Si2N2O on Si(001), N atom (bonded to 2 Si at 1.66 to 1.69 Å with an angle of 138°; 3.5 Å from the defect's centre; 0.3 Å into the Si from the interface) at an N vacancy (charge -1; 3.2 Å into the amorphous Si2N2O from the interface) in a stack by r2SCAN ΔSCF on HSE06 geometries (remark: atoms' shifts narrowly missed their lab check; one small model of the interface; includes this model's interface dipole) -> N 1s core-level shift with respect to the mean binding energy in the interior of a-Si2N2O without the defect -2.51 eV
amorphous In-Zn oxide (In:Zn = 5:1), O atom (neighbours In at 2.08 Å (which has 6 O), In at 2.22 Å (6 O), Zn at 2.25 Å (5 O), In at 2.27 Å (6 O)), defect-free, quenched sample 2, 1 eV broadening, energy scale calibrated to ZnO's measured peak by r2SCAN with a full core hole (remark: not checked against measurements; a learned potential made the glass) -> maximum cross-section σ_max of the 1st of 5 O K-edge absorption peaks 0.91 Mb, O K-edge XAS peak cross-section (peak 2 of 5) 0.57 Mb, oxygen K-edge X-ray absorption cross section at peak 3 of 5 0.71 Mb, σ_peak (O K-edge, peak 4 of 5) 0.86 Mb, σ_peak (O K-edge, peak 5 of 5) 0.37 Mb
the gas-phase protolysis BI(CH3)2 + HI → BI2CH3 + CH4 by CCSD(T)//ωB97X-D3(BJ) -> ΔH of reaction at 298 K -54.2 kJ mol⁻¹
wurtzite AlN (P63mc), Y on Al's site next to a vacancy of N, charge -1, spin 1, about Cs symmetry, nucleus: Y with 4 N at 2.20 to 2.89 Å, part of the defect and with the most spin by HSE06 (remark: hardly checked against measurements for such a metal; the ground state is unsure; the orbital term is left out, and may be large; the isotropic part lacks core polarization) -> isotropic part of the ⁸⁹Y hyperfine tensor -11.3 MHz, ⁸⁹Y uniaxial hyperfine constant (A∥ − a_iso)/2 -3.52 MHz
the aqueous cleavage of the Al-O bond of AlCl2(H2O)-OAl(OH)2(H2O) (a cluster model of Al2O3) by HF2⁻, 3 further explicit waters, etchant at 1 mol/L, a path on which the metal first binds the new group by r2SCAN-D4/SMD//B3LYP-D4 (remark: this method missed its lab check; the change with temperature is unreliable; the metal has fewer neighbors than in many solids, so may react far more easily than its film; the metal may hold too few waters; ωB97M-V's barriers on metals are below measured ones; forms with a further bridge, which can be much lower, were left out) -> log10 of the reaction rate per bond in 1/s from the Eyring equation at 80 °C with 1 M etchant 8.3
adsorbate-free RuAl(110), ordered monolayer of the thiol C11H25NS (R-SH → RS* + ½ H2, R = 11-aminoundecyl), coverage 3.99 molecules nm⁻², 1 per surface cell by optB88-vdW on rev-vdW-DF2 geometries (remark: this kind of calculation missed its lab check; r2SCAN+rVV10's magnetism here may be an artefact; such changes were mostly too negative; noisy by about 0.05 eV) -> work function shift relative to the uncoated surface -0.40 eV
inward diffusion of H at the Ru(10-10) surface, the most weakly bound atom of an adsorbed layer of 10.1 H atoms/nm² (7 per cell), with the others left on the surface, from its most stable site up to 2.15 Å deep to that 2.15 to 4.3 Å deep by BEEF-vdW on rescaled rev-vdW-DF2 geometries (remark: not checked against measurements; the saddle leads to a state with another adatom moved) -> overall barrier height excluding zero-point energy 0.64 eV
substitutional Ti on an Al site near the amorphous Al2O3/amorphous InGa3Zn2O8 interface, at a depth of 0.0 Å in amorphous InGa3Zn2O8 from interface 1, 5-fold coordinated by O by HSE06 (remark: one site in one model; one charge is only metastable; the glass itself may hold the carrier) -> (+1/0) charge transition level above the VBM of amorphous InGa3Zn2O8 3.73 eV, E_CBM(a-InGa3Zn2O8) − ε(+1/0) -0.87 eV, (+1/0) charge transition level above the VBM of amorphous Al2O3 3.47 eV, E_CBM(a-Al2O3) − ε(+1/0) 1.97 eV
(100) face of cubic TaN carrying 20.8 adsorbed oxygen atoms per nm², with no adsorbates beforehand, reaction O(g) → O(surface), surface unit cell of 0.77 nm² by RPBE//r2SCAN+rVV10 (remark: not checked against measurements; a rebuilt layer, which a real surface needn't reach; r2SCAN+rVV10's magnetism here may be an artefact; the slab may be too thin; the starting surface has a lower form) -> mean energy change of the reaction on going from zero to this coverage -6.77 eV
a-InGaZnO (In:Ga:Zn = 2:1:3), In atom (bonded to 4 O; to 5 O without the defect; 2.46 Å from the defect) at an O vacancy (charge 0; the missing O was bonded to 3 In and 1 Zn; nearest metals In at 1.7 Å, Zn at 1.9 Å, In at 2.5 Å, In at 2.6 Å and In at 3.2 Å) by r²SCAN (remark: such values missed their lab check, which had only other elements; a learned potential made the glass; includes a lasting rearrangement of the glass; the sign means little, as η is near 1) -> QCC C_Q for In-115 264 MHz, asymmetry parameter η of the electric field gradient tensor 0.94
a-Ga2O3, Ga atom (bonded to 4 O; 1.76 Å from the defect) at an O vacancy (charge +2; the missing O was bonded to 3 Ga; nearest metals Ga at 1.7 Å, Ga at 2.0 Å, Ga at 2.8 Å, Ga at 3.3 Å and Ga at 3.3 Å) by HSE06 on r2SCAN geometries (remark: such values missed their lab check; a learned potential made the glass; includes a lasting rearrangement of the glass; the sign means little, as η is near 1) -> ⁷¹Ga quadrupole coupling C_Q (eQV_zz/h) 15.6 MHz
PH* dissociation to H* and P* on the Cu(111) surface by RPBE//rev-vdW-DF2 -> transition-state energy relative to the adsorbed reactant 0.43 eV